DFT results

At the r2SCAN level, Fe₅CoP₃ [Amm2] shows an incompressibility of 224 GPa.
At the r2SCAN level, Co₈Pd [I4/mmm] shows an incompressibility of 199 GPa.
According to r2SCAN+U, MgCd₂FeSn₂O₈ [P222₁] has an incompressibility of 146 GPa.
At the r2SCAN level, CaNi₂SiH [Cmcm] shows an incompressibility of 118 GPa.
At the r2SCAN+U level, RbKMnV₂O₇ [P4₂/mnm] shows an incompressibility of 37 GPa.
According to r2SCAN, Ba₄IrO₆(O₂) [P3₁21] has an incompressibility of 89 GPa.
According to r2SCAN, BaBe₂N₂ [I4/mcm] has an incompressibility of 105 GPa.
According to r2SCAN, VMnRuAl [F4̄3m] has an incompressibility of 161 GPa.
According to r2SCAN, LuYMgSnO₆ [R3] has an incompressibility of 139 GPa.
According to r2SCAN, ZrTiMn₃Ni [R3m] has an incompressibility of 113 GPa.
According to r2SCAN, Co₇H [R3̄m] has an incompressibility of 205 GPa.
At the r2SCAN level, Ni₃IrO₆ [R3] shows an incompressibility of 192 GPa.